compound  case  theory  remark  mean energy of the second-lowest minority-spin Zr d level in the conduction band relative to the VBM [eV]  lower edge of the second-lowest minority-spin Zr d band in the conduction band relative to the VBM [eV]  top of the second-lowest minority-spin Zr d level in the conduction band above the valence band edge [eV]  occupancy of the second-lowest spin-minority Zr d band inside the conduction band [%]  Zr site share of the second-lowest spin-minority Zr d resonance in the conduction band [%]
GaAs (F-43m) with 6.25% of the Ga atoms replaced by Zr (1.4×10²¹ cm⁻³)  periodic array of neutral dopants, at the undoped r2SCAN lattice, no spin-orbit coupling  LAK on r²SCAN geometries  not checked against measurements  4.38  4.05  4.74  0.0  30